Simulation summary

crystal & space group & system & theory & remark & result \\
\hline
HfO2 & Pca21 & Al on Hf's site next to N on O's site, charge +1, at a 3-fold site of O, C1 symmetry, local vibrational mode: the only one, mainly a stretch of O-N & HSE06 at r2SCAN's lattice & its lab check passed, but had no case like this & harmonic vibrational frequency 1002 cm^-1 \\
amorphous form of In$_{2}$O$_{3}$ & - & O atom (bonded to 3 In; 3.83 Å from the defect) at interstitial H (charge -1; as H on metal; nearest metals In at 1.9 Å, In at 2.0 Å, In at 2.9 Å, In at 3.3 Å and In at 3.4 Å) & r²SCAN & not checked against measurements; a learned potential made the glass; the structure isn't a minimum in HSE06; usually not the lowest form at this charge; without the cell's charged background, about 0.2 eV higher per unit of positive charge; with the core hole its sign may differ & initial-state contribution to the O 1s binding energy shift from the average over O atoms in the defect-free film -0.64 eV; defect-induced initial-state shift in the O 1s binding energy of the same atom -0.01 eV \\
Ni & Fm-3m & B step (close-packed, with a triangular microfacet) on the (111) surface, unreconstructed, one layer high & r2SCAN+rVV10 on rescaled PBEsol geometries & not checked against measurements; not resolved from the numerical error & inverse-square step repulsion constant A (A/w² contribution to the step energy per length at separation w) 33 meV Å \\
the aqueous cleavage of the Ge-O bond of GeH(SiH3)2-OH (a cluster model of SiGe) by HF & - & 3 further explicit waters, etchant at 1 mol/L, an alternative to the lowest path found, direct path with no adduct & r2SCAN-D4/SMD//B3LYP-D4 & this method missed its lab check & overall free-energy barrier ΔG‡ (25 °C, largest climb from the reactants or any earlier minimum) 55.3 kJ/mol \\
Zn monomer on bare InP(110) & - & - & HSE06//r2SCAN+rVV10 & the same calculation in r2SCAN+rVV10 missed its lab check on barriers; the adatom is metastable, as it's lower once it enters or rearranges the surface & hopping barrier along the easiest diffusion direction 0.520 eV; surface migration energy by the hopping mechanism, second easiest direction 0.675 eV \\
4H-SiC & - & complex formed by substitutional P on the Si site and substitutional B on the C site (P$_{Si}$–B$_{C}$), 4H polytype, charge +1, spin 1/2, on the quasi-cubic site of C and the quasi-cubic site of Si, about C1 symmetry, nucleus: B with 1 P at 1.87 Å and 3 Si at 1.95 to 2.02 Å, part of the defect and with the most spin & r2SCAN on HSE06 geometries & - & ¹¹B quadrupolar coupling constant C$_{Q}$ 1.23 MHz; Voronoi spin population of the atom 0.268 electrons \\
the reaction 3 Ni(CH2CHCH2)2(g) + AlCl3(g) + 9/2 H2(g) → Ni3Al(s) + 6 CH3CHCH2(g) + 3 HCl(g) & - & - & r2SCAN+rVV10//rev-vdW-DF2 & this method missed its lab check, putting depositions too far uphill & ΔE$_{rxn}$ (electronic) -3.75 eV; Gibbs free energy of reaction at 200 °C and 1 bar partial pressure of each gas -4.26 eV; Gibbs free energy of reaction at 300 °C and 1 bar partial pressure of each gas -4.49 eV; Gibbs free energy of reaction at 400 °C and 1 bar partial pressure of each gas -4.70 eV \\
amorphous mixed oxide of indium, gallium and zinc in the atomic proportions 1:1:2 & - & In atom (bonded to 6 O; 3.54 Å from the defect) at interstitial H (charge -1; as H on metal; nearest metals Zn at 1.6 Å, Zn at 1.9 Å, Ga at 2.5 Å, Zn at 2.6 Å and Ga at 3.0 Å) & r²SCAN & not checked against measurements; a learned potential made the glass; usually not the lowest form at this charge; without the cell's charged background, about 0.2 eV higher per unit of positive charge; with the core hole its sign may differ & initial-state contribution to the In 1s binding energy shift from the average over In atoms in the defect-free film 0.00 eV; defect-induced initial-state shift in the In 1s binding energy of the same atom 0.00 eV \\
AlN(10-10) with one NH$_{2}$ on each surface Al atom and one H on each surface N atom & - & surface N atom (bonded to 2 H and Al, and to In of the adsorbate; accepting an H bond from N, donating 2 H bonds to N; 0.1 Å above the adsorbate-free surface's top heavy atom) beside intact adsorbed InMe3, coverage 1.08 per nm² & HSE06 ΔSCF on r2SCAN+rVV10 geometries & its lab check passed, but had no case like this & N 1s BE (vs. E$_{vac}$ of the adsorbate-free surface, one-point calibration to experiment) 402.37 eV; ΔBE(N 1s) vs. the substrate peak 1.43 eV \\
Ia-3 In$_{2}$O$_{3}$ with 9.5×10²⁰ I atoms/cm³ occupying 2.08% of the O positions & - & periodic array of neutral dopants, at the undoped r2SCAN lattice & r²SCAN & not checked against measurements & average relative lattice constant change expected on relaxing the supercell 0.916 %; fractional lattice constant change divided by dopant number density 9.60 Å^3; theoretical strain-induced band-gap shift (dopant lattice strain only) -0.156 eV \\
gas-phase dissociative electron attachment e⁻ + SbH2(NEt2) → SbH(NEt2)⁻ + H & - & - & r2SCAN-D4//ωB97X-D3(BJ) & not checked against measurements & thermodynamic energy threshold E$_{thr}$ at 0 K 1.49 eV \\
Bi at the Σ3 (111)[1-10] symmetric tilt grain boundary in bcc Mo & - & one solute atom per 0.69 nm² & GGA-PBEsol & the same calculation in r2SCAN missed its lab check & E$_{seg}$ at the most favorable segregation site, relative to a substitutional site in bulk Mo (negative if bound) -1.58 eV \\
the reaction CH3CC* → CH2CC* + H* on Al-terminated Ni2Al3(10-11) & - & - & harmonic transition-state theory on optB88-vdW//rev-vdW-DF2 & the same calculation in rev-vdW-DF2 missed its lab check on barriers & log10 of the forward rate constant in s⁻¹ at 200 °C 2.3; log10 of the forward rate constant in s⁻¹ at 300 °C 4.1; log10 of the forward rate constant in s⁻¹ at 400 °C 5.4; 300 °C reverse rate constant per site at unit coverages, log10(k/s⁻¹) 2.4 \\
hydrogenated amorphous carbon (a-C:H) with 36% H (modelled as C96H54) & - & reaction C=C + HCl → C(Cl)-CH of one molecule with one C=C bond, at one 1.32 Å bond picked as typical, with the attacked C bonded to 3 C, and the double bond's other C to 1 H and 2 C at angles of 117° and 122° to the bond & r2SCAN+rVV10 & the glass is a bond-switching model & zero-point correction ΔE$_{ZPE}$ for the intact molecule adjacent to the bond before reaction (vs. isolated molecule and pristine glass) 0.07 eV; ZPE correction to the reaction energy (from the gas-phase molecule and pristine glass) 0.20 eV \\
cubic BN (F-43m) doped with Se on 3.12% of the N sites (2.7×10²¹ cm⁻³) & - & periodic array of neutral dopants, at the undoped r2SCAN lattice, no spin-orbit coupling & HSE06 on r2SCAN geometries & this method missed its lab check & m*$_{opt}$ (electrons) 0.424 m_0; ω$_{p}$ (unscreened) 2.94 eV \\
amorphous mixed oxide of indium, gallium and zinc in the atomic proportions 3:2:1 & - & Ga atom (neighbours O at 1.83, 1.86 and 1.89 Å; H at 1.63 Å; nearest metal Zn at 3.22 Å; 1.63 Å from the defect) at an O vacancy holding one H (charge -1; as H on metal; the missing O was bonded to 1 In, 1 Ga and 1 Zn; nearest metals Zn at 1.9 Å, Ga at 1.9 Å, In at 2.2 Å, Ga at 3.2 Å and In at 3.7 Å) & HSE06 ΔSCF on r2SCAN geometries & not checked against measurements; a learned potential made the glass; metals trap two of the electrons, and in HSE06 such forms are almost never as stable as charge +1; without the cell's charged background, about 0.2 eV higher per unit of positive charge & ΔBE(Ga 2p) relative to the Ga mean in the defect-free film 0.25 eV \\
the reactant complex of the gas-phase ligand exchange Hf(N(CH3)2)4 + SiH2Cl2 → Hf(N(CH3)2)3Cl + SiH2ClN(CH3)2 & - & singlet & ωB97M-V//ωB97X-D3(BJ) & not checked against measurements & H$_{rel}$ (298 K, separated reactants as zero) -46.2 kJ/mol \\
aqueous conversion of [Bi(C2H6NO)(C2H8NO)(H2O)4]³⁺ (distorted pentagonal bipyramidal, singlet, ligand bound by 1 alcohol O, 1 alcohol OH and 1 amine N, protonated at amine N and coordinated alcohol O) to [Bi(C2H7NO)2(H2O)5]³⁺ (pentagonal bipyramidal, singlet, ligand bound by 1 alcohol O and 1 amine N, protonated at alcohol O and amine N) & - & balanced by liquid water; ligand, in any protonation state: ethanolamine & PBE0-D3(BJ)/SMD//B3LYP-D4 with no outer waters & not checked against measurements & ΔG° at 25 °C 28.8 kJ/mol \\
amorphous Ga-Zn oxide (Ga:Zn = 1:1) & - & O atom (bonded to 2 Ga and 1 Zn; 3.04 Å from the defect) at an O vacancy holding two H (charge +2; as one H on metal and a hydroxyl; the missing O was bonded to 2 Ga and 1 Zn; nearest metals Ga at 1.7 Å, Ga at 1.9 Å, Zn at 2.3 Å, Zn at 2.7 Å and Ga at 3.4 Å) & r²SCAN & such values missed their lab check; a learned potential made the glass; the sign means little, as η is near 1 & nuclear quadrupole coupling constant C_Q of ¹⁷O -4.34 MHz; asymmetry parameter η of the electric field gradient tensor 0.91 \\
β-Si$_{3}$N$_{4}$ & - & complex formed by substitutional Ge on the Si site and substitutional B on the Si site (Ge$_{Si}$–B$_{Si}$), charge 0, spin 1/2, about Cs symmetry, nucleus: N with 3 Si at 1.74 to 1.75 Å, 2.81 Å from the atom with the most spin, mean of 2 alike & HSE & - & isotropic part of the nitrogen-14 hyperfine tensor 5.75 MHz; ¹⁴N anisotropic hyperfine constant b (A∥ = a + 2b) 4.67 MHz; ¹⁴N nuclear quadrupole coupling constant -1.52 MHz; η$_{Q}$ 0.08; Voronoi spin population of the atom 0.080 electrons; s contribution to the site's PAW-sphere spin magnetisation 0.003 electrons \\
pristine Cu(100) & - & ordered monolayer of the phosphonic acid C11H23O3P (R-PO(OH)2 → RPO3H* + ½ H2, R = undec-10-enyl), 3.94 molecules per nm², 1 per cell & BEEF-vdW on rev-vdW-DF2 geometries & not checked against measurements & average reaction energy per adsorbate (uncoated surface and gas as reference, negative = favourable) -1.90 eV; work function of the bare surface 4.73 eV \\
the product complex of the gas-phase ligand exchange ScCp2Cl + GeH4 → ScHCp2 + GeH3Cl & - & singlet & ωB97X-D3(BJ) & - & Sc-Cl bond length (bond that breaks during the reaction) 4.63 Å; Mayer bond order of the reaction's scissile Sc–Cl bond 0.06; Ge-H bond length (bond that breaks during the reaction) 1.82 Å; Mayer bond order of the reaction's scissile Ge–H bond 0.39; d(Sc–H) for the bond formed by the reaction 1.90 Å; MBO of the Sc–H bond that forms in the reaction 0.53 \\
gaseous LaCl2(NiPr2) & - & name: dichloro(diisopropylamido)lanthanum & r2SCAN-D4//ωB97X-D3(BJ) & not checked against measurements & ionization energy without geometry relaxation 7.62 eV; AIE 7.06 eV; vertical electron affinity 0.60 eV; adiabatic electron affinity 0.98 eV; anion VDE 1.16 eV \\
Mn substituting for Si at the coincidence interface of C54 TiSi2(001) with Ti-terminated TiN(111) & - & one solute atom per 1.38 nm², matched at 7:19 surface cells, rotated by 4.2°, TiN strained by -3.1% and -3.6%, with a the shortest axis and c the longest & r²SCAN & not checked against measurements; an idealized interface, with no sites tried inside the TiN; may depend strongly on the coverage; the host has moments that may be an artifact; the interface was relaxed in a higher electronic state; the solute relaxes over 1 Å off that site & lowest segregation energy, referenced to a substitutional site in bulk TiSi$_{2}$ (negative values favour segregation) -1.28 eV \\
zircon-type HfSiO$_{4}$ & - & complex formed by an O monovacancy and substitutional N on the O site (V$_{O}$–N$_{O}$), charge +3, C1 symmetry, atom: the defect's N, with 1 O, 1 Si and 2 Hf as neighbours & r²SCAN & - & on-site force constant along the stiffest axis (all other atoms fixed) 25.8 eV/Å²; on-site force constant along the intermediate principal axis (all other atoms fixed) 17.2 eV/Å²; minimum principal value of the onsite force-constant tensor Φ$_{ii}$ (all other atoms clamped) 11.0 eV/Å² \\
OH-terminated α-cristobalite SiO$_{2}$(101) with 4.9 single Si-OH groups per nm² & - & band of the antisymmetric Ir-C stretch of CH bonded to two C and Ir (mixed with the skeletal bend at CH bonded to two C and Ir; rock of CH2 bonded to two C; the higher in wavenumber of 2 such; 2 modes per cell) at the reacting site after the step O-H* + Ir(EtCp)(cod) → O-Ir(cod)* + EtCpH (cod = 1,5-cyclooctadiene), 1.6 nm² cell & GGA-PBEsol & not checked against measurements; another conformer than in r2SCAN+rVV10; the product may have lower forms; rough, from few k-points & per-cell infrared absorption intensity summed over x and y in the surface plane 11 km/mol \\
aqueous-phase scission of the yttrium–oxygen bond in Y(OH)F(H$_{2}$O)-OY(OH)$_{2}$(H$_{2}$O) (a molecular model for Y$_{2}$O$_{3}$) by H$_{3}$PO$_{4}$ & - & 3 further explicit waters, etchant at 1 mol/L, a path on which the metal first binds the new group & LC-ωPBE-D3(BJ)/SMD//B3LYP-D4 & this method missed its lab check; the vibrations don't confirm a saddle; the metal has fewer neighbors than in many solids, so may react far more easily than its film; the metal may hold too few waters; ωB97M-V's barriers on metals are below measured ones; forms with a further bridge, which can be much lower, were left out & overall free-energy barrier ΔG‡ (25 °C, largest climb from the reactants or any earlier minimum) 38.9 kJ/mol; common logarithm of the transition-state theory (TST) rate per bond per second in 1 molar etchant at 25 °C 6.0 \\
the reaction CH3C(O)2CHC(O)O* → CH3C(O)2CHCO* + O* on Rh(100) & - & - & rev-vdW-DF2 & not checked against measurements & reaction energy for separately adsorbed reactants and products -0.16 eV \\
monoclinic YAl$_{3}$N$_{4}$ & Cm & substitutional Gd on the Y site (Gd$_{Y}$), an ordered alloy & r2SCAN with HSE06 band edges & - & only stable charge state 0.00 e \\
beta-Ga2O3 & C2/m & S on O's site next to a vacancy of O, in the lowest form on its migration path & r²SCAN & a rival form or path lies close; not checked against measurements & relaxation volume ΔV$_{rel}$ of the 0 charge state 6.9 Å^3 \\
alpha-quartz GeO2 & P3121 & Hf on Ge's site next to interstitial H, charge 0, spin 1/2, about C1 symmetry, nucleus: Ge with 4 O at 1.76 to 2.18 Å, with the most spin & HSE & this charge is never the stable one; the isotropic part lacks core polarization & isotropic ⁷³Ge hyperfine constant -560 MHz; ⁷³Ge dipolar hyperfine constant T (A∥ = a$_{iso}$ + 2T) -15.3 MHz \\
indium gallium oxide (amorphous, 1 In per 5 Ga) & - & O atom (neighbours Ga at 1.83 Å (which has 5 O), Ga at 1.96 Å (5 O), In at 2.13 Å (6 O)), defect-free, quenched sample 7, 1 eV broadening, energy scale calibrated to ZnO's measured peak & r2SCAN with a full core hole & not checked against measurements; a learned potential made the glass & σ$_{peak}$ (O K-edge absorption, 1st of 3 peaks) 1.19 Mb; O K-edge XAS intensity at the top of peak 2 of 3 (as a cross section) 0.72 Mb; photoabsorption cross-section σ at the 3rd of 3 O K-edge peaks 0.41 Mb \\